DFT results

Within HSE06, Mg2Al3InSe8 (space group R-3m, No. 166) is found to have a formation energy referenced to the Fd-3m phases of MgAl2Se4 and MgIn2Se4 of 10.04 meV/atom. Within PBEsol, PdAu2Zn2 (space group R-3m, No. 166) (at 4.5 GPa) is found to have a V/N of 14.7 Å^3/atom. SiSn3O8 (space group C2/m, No. 12) was studied in PBEsol, where its Debye temperature from elastic constants equals 603.1 K. Within r2SCAN+D3(BJ), AuAsS2 (space group Pm, No. 6) is found to have a CBM effective mass of 0.30 m_e.